compound; symmetry; system; theory; remark; result
amorphous InGaZnO4; -; "O atom (neighbours Ga at 1.85 Å (which has 4 O), Zn at 1.89 Å (3 O), Zn at 1.97 Å (4 O); 2.65 Å from the defect) at interstitial H (charge 0; as H on metal; nearest metals Zn at 1.7 Å, Zn at 1.7 Å, Ga at 3.1 Å, Ga at 3.2 Å and Zn at 3.4 Å)"; HSE06 on r²SCAN geometries; "a learned potential made the glass; the structure isn't a minimum in HSE06; this form is never the stable one in HSE06"; "contact hyperfine parameter for O-17 -6.8 MHz; ¹⁷O hyperfine principal value (smallest in magnitude) 13.6 MHz; intermediate-magnitude ¹⁷O A-tensor principal component 13.7 MHz; largest-magnitude principal value of the ¹⁷O hyperfine tensor -47.5 MHz"
oxygen vacancy (V_O) close to the interface between amorphous ZrO2 and amorphous Al2O3; -; 5.6 Å into the amorphous ZrO2 from interface 2, at a site bonded to 3 Zr; HSE06; "one site in one model; a nearby site is lower; a lower state of another sort isn't counted; this method missed its lab check"; "+1/0 trap level above the valence band edge of amorphous ZrO2 3.75 eV; EC − Et (+1/0, a-ZrO2) 1.32 eV; +1/0 trap level above the valence band edge of amorphous Al2O3 3.38 eV; EC − Et (+1/0, a-Al2O3) 2.06 eV"
surface reaction CCHCHCHCH(C)O_ads → CHCHCHC_ads + CCHO_ads over Ru(10-11); -; -; rev-vdW-DF2; -; "r‡(C–C), breaking bond 1.96 Å; abs(ν_imag) at the TS, rigid slab 459 cm⁻¹; q_Bader(ads) at the TS -1.71 e; ΔE_ZPE‡ for the forward reaction -0.07 eV"
POCl3 on hydroxylated α-Al2O3(0001) with 15.3 bridging OH per nm²; -; coverage 0.73 per nm², intact; r²SCAN+rVV10; -; "shortest donor-H-to-acceptor distance in O-H···O hydrogen bonds from the surface 2.21 Å; largest Δr(P–Cl) upon adsorption -0.018 Å; largest Δr(P–O) upon adsorption 0.007 Å"
Si2Cl6 on the 2×1 reconstructed Si(100) surface terminated by one Cl per dimer atom; -; coverage 0.85 per nm², intact; r²SCAN+rVV10; -; "adsorbate net charge from Bader analysis 0.01 e; vacuum level shift ΔE_vac due to adsorption 0.05 eV"
bare Cu(110); -; reaction SiMe3(NMe2) → SiMe3* + NMe2* (SiMe3(NMe2) = (dimethylamino)trimethylsilane), 1.08 nm² cell; RPBE//r²SCAN+rVV10; not checked against measurements; E(adsorbed products) − E(separated reactants) 0.85 eV
the gas-phase reaction CoF → Co + F; -; -; r²SCAN-D4//PBE0-D3(BJ); -; bond-breaking enthalpy at 298 K 450.7 kJ/mol
bond-breaking step CH2* → CH* + H* on carbon-precovered iridium (111), 3.9 C nm⁻²; -; 1.03 nm² cell; rev-vdW-DF2; "this method missed its lab check on clean surfaces' barriers; the search may have missed a lower arrangement of the layer; the clean surface's value is doubtful"; transition-state destabilization relative to the clean surface, both energies referenced to the gas (positive = less stable) 0.27 eV
Al adatom on Al/Lu-terminated C15 Al2Lu(110); -; ideal cut, lowest-energy termination; PBEsol + transition-state theory with r²SCAN vibrations; "the same calculation in r2SCAN missed its lab check on pure metals' adatoms; a lower path may exist; this ideal face wouldn't be stable in equilibrium"; log₁₀(D⊥ / cm² s⁻¹) of the defect at 300 °C, perpendicular to [-110] -17.6
methylated a-SiO2 slab modeling SiOCH, bearing 2.8 Si-CH3 groups and 1.4 OH groups per nm²; -; "reaction O-H* + Ru(EtCp)2 → O-Ru(EtCp)* + EtCpH (Ru(EtCp)2 = bis(ethylcyclopentadienyl)ruthenium) at a full inhibitor layer of 1,3-dimethylimidazol-2-ylidene (bound by IMe + H* → C5H9N2*; 0.7 per nm²), 1.45 nm² cell"; rev-vdW-DF2//r²SCAN+rVV10; "not checked against measurements; one patch of a glass that a learned potential made; the slab may have a lower form"; "ETS − E(separated reactants) 1.45 eV; energy barrier with respect to the adsorbed state 2.29 eV; TS energy on the inhibited surface relative to that on the uninhibited surface, each at its best site 0.24 eV; E(adsorbed products) − E(separated reactants) 0.55 eV; overall energy change of reaction from isolated reactants to isolated products 2.03 eV"
gaseous LaCl3(PH3); -; -; PBE0-D3(BJ); -; "dipole moment 1.44 D; energy of the highest occupied molecular orbital -8.55 eV; calculated ΔE_HOMO-LUMO 6.98 eV; vibrational zero-point energy 75.7 kJ/mol; molar entropy under standard conditions of pressure, 298 K 434 J/(mol K); calculated harmonic wavenumber of the strongest IR absorption band 318 cm⁻¹"
TiAl; P4/mmm; free-standing 0.46 nm thick (111) film, indices of the four-atom cell, 2 atomic layers, 300 K, current along [1-10]; RPBE on rescaled r²SCAN geometries; "not checked against measurements; a lower magnetic state may have been missed"; "conductance per unit width in the ballistic limit (Fermi energy shifted by -0.2 eV) 3.60 G₀/nm; conductance per unit width in the ballistic limit (Fermi energy shifted by -0.1 eV) 4.18 G₀/nm; conductance per unit width in the ballistic limit (Fermi energy shifted by +0.1 eV) 4.33 G₀/nm; conductance per unit width in the ballistic limit (Fermi energy shifted by +0.2 eV) 4.39 G₀/nm"
O-site N dopant in amorphous InGaZnO (In/Ga/Zn = 1/4/1); -; charge -1, as a nitride ion, with N bonded to Ga at 1.85 Å, Ga at 1.87 Å, Zn at 1.99 Å, Ga at 2.00 Å; r²SCAN; a learned potential made the glass; "highest harmonic vibrational frequency of the defect atoms (host fixed) 773 cm⁻¹; net atomic charge of that N from Bader analysis -1.61 e"
scandium trialuminide; Pm-3m; unsupported (100) film with a thickness of 1.84 nm, made, 9 atomic layers, both faces Al-terminated, 300 K, current along [011]; r²SCAN; not checked against measurements; "conductance per unit width in the ballistic limit (Fermi energy shifted by -0.2 eV) 13.5 G₀/nm; conductance per unit width in the ballistic limit (Fermi energy shifted by -0.1 eV) 12.6 G₀/nm; conductance per unit width in the ballistic limit (Fermi energy shifted by +0.1 eV) 11.1 G₀/nm; conductance per unit width in the ballistic limit (Fermi energy shifted by +0.2 eV) 11.1 G₀/nm"
the gas-phase dissociative electron attachment e⁻ + SiEt3Cl → SiEt2Cl + C2H5⁻; -; -; B2GP-PLYP-D3(BJ)//ωB97X-D3(BJ); not checked against measurements; thermodynamic energy threshold E_thr at 0 K 4.05 eV
isolated neutral Br–Bi atom pair; -; lowest electronic state found, relative to the separate atoms; scalar-relativistic r²SCAN; "not checked against measurements; lacks spin-orbit coupling, which matters here"; "interatomic potential energy U(r) at r = 1.8 Å 8.057 eV; interatomic potential energy U(r) at r = 2 Å 1.494 eV; interatomic potential energy U(r) at r = 2.2 Å -1.436 eV; interatomic potential energy U(r) at r = 2.4 Å -2.557 eV"
second transition state in the aqueous oxidation of the Si-Ge bond of Si(OSiH3)3-GeH3 (a cluster model of SiGe under its native oxide) by peracetic acid; -; "3 further explicit waters, etchant at 1 mol/L, multistep oxidation; at this point: Ge-O forms, Si-Ge breaks, O-O breaks and 2 H transfers"; B3LYP-D4/C-PCM; -; "Si–Ge(leaving group) distance 2.478 Å; modulus of the imaginary frequency ωi 378 cm⁻¹"
oxidation by aqueous HO2⁻ of the Si-Si bond at a (100)-like SiHF-Si edge site of the H-terminated Si10 cage model of silicon; -; 3 further explicit waters, etchant at 1 mol/L, multistep oxidation; ωB97M-V/C-PCM//B3LYP-D4; "this method missed its lab check; the change with temperature is unreliable"; log10 k (Eyring, per bond, k in s⁻¹, 80 °C, 1 M etchant) 7.5
aqueous [In(C4H4NO2)(H2O)5]²⁺; -; "octahedral, singlet, ligand bound by 1 amide N; ligand, in any protonation state: succinimidate"; B3LYP-D4/C-PCM with no outer waters; -; largest harmonic vibrational wave number ν̃ 3799 cm⁻¹
the reaction NH2* → NH* + H* on Mo(110); -; -; harmonic transition-state theory on rev-vdW-DF2; this method missed its lab check on barriers; "decadic logarithm of the forward rate coefficient in s⁻¹ at 200 °C 9.3; decadic logarithm of the forward rate coefficient in s⁻¹ at 300 °C 10.0; decadic logarithm of the forward rate coefficient in s⁻¹ at 400 °C 10.5; log10 of the backward rate constant in site⁻¹ s⁻¹ at 300 °C and unit coverages 0.8"
adsorbed Ti monomer on graphene; -; -; transition-state theory on r²SCAN+rVV10; this method missed its lab check on barriers; "single-path hopping rate in the most favourable direction at 25 °C 4e+07 s⁻¹; single-path hopping rate in the most favourable direction at 100 °C 5.1e+08 s⁻¹; single-path hopping rate in the most favourable direction at 250 °C 9.4e+09 s⁻¹; single-path hopping rate in the most favourable direction at 400 °C 4.7e+10 s⁻¹"
monoclinic hafnium oxide; P2_1/c; N interstitial, in its lowest form at each charge; HSE06; not checked against measurements; "shift of the defect formation energy on -1.5% hydrostatic volume change, q = +3, Fermi level pinned at the valence band maximum 135 meV; shift of the defect formation energy on +1.5% hydrostatic volume change, q = +3, Fermi level pinned at the valence band maximum -189 meV; ΔE_form (-2% biaxial strain, (001) plane, q = +3, EF at VBM) 134 meV; ΔE_form (+2% biaxial strain, (001) plane, q = +3, EF at VBM) -289 meV; strain-induced shift in formation energy for charge state q = +3 with EF at the valence band maximum, uniaxial stress along [100], ε = -1% -35 meV; strain-induced shift in formation energy for charge state q = +3 with EF at the valence band maximum, uniaxial stress along [100], ε = +1% 20 meV"
polar o-ZrO2 with 6.25% of the cations replaced by Be and 3.12% of the O sites left vacant as compensation; -; stress-free, one quasi-random Zr30Be2O62 cell; r²SCAN+rVV10; not checked against measurements; "Hill-averaged bulk modulus 192 GPa; shear modulus (Voigt–Reuss–Hill average) 93 GPa"
N dopant at the O site of amorphous In-Zn-O with cation ratio In:Zn = 5:1; -; at an O site originally bonded to Zn at 1.87 Å, Zn at 1.91 Å, In at 2.03 Å; HISS; "a learned potential made the glass; not checked against measurements, and a related check on crystals missed; one site in one model"; "Ec − ε(+/−) 0.48 eV; ε(+/−) − Ev 2.45 eV"
Li1 Pd2 Sn1; Fm-3m; -; r²SCAN with spin–orbit coupling; "not checked against measurements; the phonons aren't converged; the lattice has imaginary phonons at 295 K in one or more functionals"; "electron-phonon coupling constant λ 0.458; transport electron-phonon coupling constant λtr 0.523; logarithmic average phonon frequency ω_log 8.45 meV"
Lu5 Ni1 Pb3; P6_3/mcm; r2SCAN structure; r²SCAN with spin–orbit coupling; -; "ρ₀λ product along a (constant mean free path approximation) 36.5 ×10⁻¹⁶ Ω m²; ρ₀λ product along c (constant mean free path approximation) 17.4 ×10⁻¹⁶ Ω m²; resistivity × mean free path (constant MFP, based on direction-averaged conductivity) 26.7 ×10⁻¹⁶ Ω m²"
an isolated pair of neutral V and Sr atoms; -; lowest electronic state found, spin-unrestricted; scalar-relativistic r²SCAN; -; "net number of unpaired spins at a separation of 0.25 Å 1; net number of unpaired spins at a separation of 0.3 Å 1; net number of unpaired spins at a separation of 0.35 Å 3; net number of unpaired spins at a separation of 0.4 Å 3; net number of unpaired spins at a separation of 0.45 Å 3; net number of unpaired spins at a separation of 0.5 Å 3"
surface decomposition of CH3CH2CH* to CH3CH2C* + H* on the Al termination of θ-CuAl2(001); -; -; rev-vdW-DF2; "this method missed its lab check; the surface itself rearranges"; barrier height from the adsorbed reactant to the transition state 1.35 eV
amorphous In-Ga-Zn oxide (In:Ga:Zn = 1:2:1); -; "In atom (neighbours O at 2.10, 2.12, 2.16, 2.19, 2.20 and 2.23 Å; nearest metal Ga at 2.92 Å; 4.33 Å from the defect) at an O vacancy (charge +1; the missing O was bonded to 1 In and 2 Ga; nearest metals In at 1.7 Å, Ga at 2.0 Å, Ga at 2.0 Å, Ga at 3.6 Å and Ga at 3.8 Å)"; r²SCAN; "a learned potential made the glass; this form is never the stable one in HSE06"; "integrated s spin density within the atom's PAW sphere 0.002 electrons; on-site p spin magnetisation within the PAW radius -0.001 electrons; d-projected spin population within the atomic PAW sphere 0.001 electrons"
gas-phase ion-pair formation e⁻ + AlH2(SMe) → AlH2⁺ + SMe⁻ + e⁻; -; -; r²SCAN-D4//ωB97X-D3(BJ); not checked against measurements; thermodynamic energy threshold E_thr at 0 K 9.32 eV
surface reaction SiHCl2* → SiCl2* + H* on the Ni-terminated δ-Ni2Si(100) surface (axes b < a < c); -; -; rev-vdW-DF2; not checked against measurements; ΔE of reaction with adsorbates at infinite separation 0.21 eV
amorphous oxide with a metal composition of In:Ga:Zn = 10:1:1; -; "O atom (bonded to 3 In; 3.48 Å from the defect) at an O vacancy holding one H (charge -1; as H on metal; the missing O was bonded to 4 In; nearest metals In at 2.2 Å, In at 2.2 Å, In at 2.2 Å, In at 2.3 Å and In at 3.6 Å)"; r²SCAN; "such values missed their lab check; a learned potential made the glass; it may ionize in a larger cell; metals trap two of the electrons, and in HSE06 such forms are almost never as stable as charge +1"; "¹⁷O quadrupole coupling C_Q (eQV_zz/h) 5.60 MHz; η (EFG) 0.45"